GGA-PBEsol predicts that Nb3B2 in P4/mbm, #127 has a density of 8.02 g/cm³, an energy above competing phases of -22 meV/atom and a states at Fermi level of 0.29 per eV per atom. As measured, it has a density of 7.99 g/cm³ (D5a, tetragonal, calculated from lattice constants, X-ray).
r²SCAN gives ScSn3 in Cmcm a magnetic moment of 0.00 μB per atom.